DFT results

1. Zr7MnPt8Sn8 in F-43m: r2SCAN formation energy from the elements -1.04 eV per atom
2. TbLu3Br6 in P2/m: r2SCAN+rVV10 formation energy from the elements -1.67 eV per atom
3. Mn2SnO6 in Pbcn: r2SCAN formation energy from the elements -1.92 eV per atom
4. CuPTe2 in C2/c: r2SCAN+rVV10 formation energy from the elements -0.01 eV per atom
5. CsTiO(OH)3 in R-3m: HSEsol formation energy from the elements -1.95 eV per atom
6. LiGdHg30Se8S24 in Cm: r2SCAN+rVV10 formation energy from the elements -0.30 eV per atom
7. Li2Mo3Se4 in P-1: r2SCAN formation energy from the elements -0.90 eV per atom
8. RbAgUTeS2 in Cmcm: r2SCAN+rVV10 formation energy from the elements -1.22 eV per atom
9. NaCdInI2Br2 in Pnma: r2SCAN formation energy from the elements -1.03 eV per atom
10. Mo3Sb2O12 in Pbcn: r2SCAN formation energy from the elements -1.84 eV per atom
11. Ni2Sc2O7 in Fd-3m: r2SCAN+U formation energy from the elements -2.21 eV per atom
12. PbAlVO5 in P31: r2SCAN+rVV10 formation energy from the elements -2.50 eV per atom
13. InSbSe3 in R-3: r2SCAN+rVV10 formation energy from the elements -0.39 eV per atom
14. Ba4Te3 in R-3m: r2SCAN+rVV10 formation energy from the elements -1.76 eV per atom
15. Ti4VC2N3 in Immm: r2SCAN formation energy from the elements -1.48 eV per atom
16. ScNi3 in P41212: r2SCAN formation energy from the elements -0.38 eV per atom